Task: estimate the r2SCAN+rVV10 result for ferroelectric orthorhombic (Pca2_1) Hf0.5Zr0.5O2(111) sandwiched between short-circuited Pt(111) electrodes (6 cation planes thick, ordered alloy, fcc Pt strained to fit the film, abrupt single-domain model, polarization counted from cubic fluorite, with 1/2 O added and 1/2 H added for each outermost cation at its top interface, polarized toward the top interface, at the interface that the polarization points toward) (remark: not checked against measurements; an electrode reconstructed; the film reconstructed here).
Answer: areal density of contacts from the film's Zr to the electrode's Pt 4.4 per nm², shortest length of contacts from the film's Zr to the electrode's Pt 3.52 Å and mean length of contacts from the film's Zr to the electrode's Pt 3.53 Å